## aluminum nitride, (Zr_Al + Hᵢ) complex, charge +1, spin 1/2, about Cs symmetry, nucleus: Al with 4 N at 1.88 to 1.90 Å, 4.06 Å from the atom with the most spin
r2SCAN on HSE06 geometries results
remark: this charge is never the stable one
e²qQ/h of ²⁷Al: 2.87 MHz
atomic spin population (Voronoi partitioning): 0.009 electrons